First-principles data

Ag5(PO4)Se [P4/nmm] was studied in r2SCAN, where its bulk modulus equals 70 GPa.

PdPt2Se4 [Fd-3m, No. 227] was studied in r2SCAN, where its bulk modulus equals 105 GPa.

Within r2SCAN+rVV10, Sr2Ca3As4 [P21/c, No. 14] is found to have a bulk modulus of 49 GPa.

VSiAs [P4/nmm, No. 129] was studied in r2SCAN, where its bulk modulus equals 158 GPa.